First-principles data

According to r2SCAN+rVV10, Pd2Te (Ama2, No. 40) has a calculated band gap of 0.00 eV.
According to r2SCAN, Mn2RhIr (Cmmm) has a density of 12.39 g/cm³, an energy above competing phases of 1 meV/atom, a cohesive energy of 5.20 eV/atom and a states at Fermi level of 0.69 per eV per atom.
At the r2SCAN level, ThCrSiN (P4/nmm, No. 129) (remark: the magnetic order is undecided) shows a largest atomic moment of 2.95 μB, a magnetisation of 0.47 T, a size of the spin polarisation at Fermi level of 100 % and a lead of parallel spins over the best other order of 0.0 meV per magnetic atom.
According to a test of r2SCAN+U's magnetic order (no splitting calculated), Fe2MoO6 (P42/mnm) (remark: not an altermagnet) has a mean altermagnetic splitting in HSE06 of 0.000 eV.
According to derived from the RPA on the volume (on r2SCAN's orbitals), Ru7Si8 (R3, No. 146) has a density by the RPA of 7.64 g/cm³.
At the r2SCAN+U level, Mg3VO4 (R-3m) shows a formation energy of -2.82 eV per atom.
According to r2SCAN, Zn2As2O7 (C2/m, No. 12) has a formation energy of -1.47 eV per atom.
According to r2SCAN, Cr3MnSi4 (R3, No. 146) has a largest atomic moment of 2.06 μB, a magnetisation of 0.71 T, a size of the spin polarisation at Fermi level of 26 % and a lead of parallel spins over the best other order of 12 meV per magnetic atom.